DFT results

Q: What does r2SCAN meta-GGA give for VBeB4 (space group Pmma, No. 51)?
A: The formation enthalpy is -0.26 eV/atom.

Q: What does DFT (PBE) give for CsBaLuI6 (space group R3, No. 146)?
A: The formation enthalpy is -1.52 eV/atom.

Q: What does r2SCAN meta-GGA give for TiFeCo3Ge2 (space group R3m, No. 160)?
A: The largest site-resolved magnetic moment is 3.05 μ_B, the magnetic polarization J is 0.65 T, the spin polarization ratio at the Fermi energy (absolute value) is 100 % and the magnetic energy difference ΔE = E_other − E_FM (lowest-energy other order) is 13 meV per magnetic atom.

Task: estimate the DFT (PBE) result for Ti3Ir (space group Pm-3m, No. 221).
Answer: ρ 8.68 g cm⁻³, cohesion energy 6.19 eV/atom and electronic density of states at the Fermi level N(E_F) 1.60 per eV per atom

Task: estimate the r2SCAN meta-GGA result for monoclinic double perovskite La2CoFeO6.
Answer: decomposition energy (negative if stable) 13 meV/atom and cohesion energy 6.11 eV/atom

Task: estimate the DFT (PBE) result for MnS2 (space group Pnnm).
Answer: ρ 4.65 g cm⁻³, decomposition energy (negative if stable) 37 meV/atom, cohesion energy 3.88 eV/atom and electronic density of states at the Fermi level N(E_F) 0.24 per eV per atom
In experiments on MnS2 (hauerite, Pa-3), the density is 3.46 g/cm³ (from specific gravity).

Task: estimate the r2SCAN meta-GGA result for MgMn6Zn2Sn4 (space group Amm2, No. 38).
Answer: atomic volume 18.2 Å³/atom

Q: What does HSE06 hybrid DFT give for BiSb2Br2 (space group C2/m)?
A: The E_g^HSE06 is 0.35 eV.

Q: What does r2SCAN+D4 give for LiB3O5 (space group P1)?
A: The magnetic moment is 0.00 μ_B/atom.

Task: estimate the DFT (PBE) result for Ta3Cu2Si2 (space group I4/mmm, No. 139).
Answer: atomic volume 14.8 Å³/atom

Q: What does HSE06+D3 give for TlSbO2 (space group C2/c, No. 15)?
A: The atomic volume is 19.4 Å³/atom.

Task: estimate the r2SCAN+U result for Ra2MnCl6 (space group Fm-3m, No. 225).
Answer: largest site-resolved magnetic moment 4.43 μ_B, magnetic polarization J 0.00 T and magnetic energy difference ΔE = E_other − E_FM (lowest-energy other order) -2 meV per magnetic atom